DFT results

* orthorhombic Zn2SiO5 [#44]: a photodiode's simulation (drift-diffusion, with HSE06's gap and AMSET on r2SCAN's bands) QE (λ = 248 nm) 93 %
* orthorhombic Li2SiO3 [#36]: a photodiode's simulation (drift-diffusion, with HSE06's gap and AMSET on r2SCAN's bands) QE (λ = 248 nm) 0.00 %
* monoclinic Ba2SrUO6 [#14]: a photodiode's simulation (drift-diffusion, with HSE06's gap and AMSET on r2SCAN's bands) QE (λ = 248 nm) 100 %
* trigonal Sc2TeO6 [#150], wavelength: 248, thickness: 2000, diameter: 50, bias: 3, gap: HSE06, bands: semilocal: a photodiode's simulation (drift-diffusion, with HSE06's gap and AMSET on r2SCAN's bands) QE (λ = 248 nm) 0.00 %, bandwidth-efficiency product 0.00 GHz
* coesite (SiO2): a photodiode's simulation (drift-diffusion, with HSE06's gap and AMSET on r2SCAN's bands) QE (λ = 248 nm) 0.00 %
* HfSi2O6 [C2/c], wavelength: 248, thickness: 2000, diameter: 80, bias: 5, gap: HSE06, bands: semilocal, hole mobility: 29: a photodiode's simulation (drift-diffusion from r2SCAN and HSE06, with an input set by hand) (remark: with an input set by hand) QE (λ = 248 nm) 0.00 %, bandwidth-efficiency product 0.00 GHz
* monoclinic Na2ZnO2 [#14]: a photodiode's simulation (drift-diffusion, with HSE06's gap and AMSET on r2SCAN's bands) QE (λ = 248 nm) 100 %